## initially bare Si(100), with buckled dimers (p(2×2)), after adsorbing 5.1 Br per nm², 1.18 nm² cell
RPBE//r²SCAN+rVV10 results
remark: r2SCAN+rVV10 missed its lab check on level shifts
shift of the vacuum level from the unmodified surface (against the potential deep in the slab): 0.38 eV

## amorphous HfO2 with 6.7 OH per nm², after adsorbing 0.8 HF per nm², 1.20 nm² cell
r²SCAN+rVV10 results
remark: a rebuilt layer, which a real surface needn't reach; one patch of a glass that a learned potential made
shift of the vacuum level from the unmodified surface (against the potential deep in the slab): -0.16 eV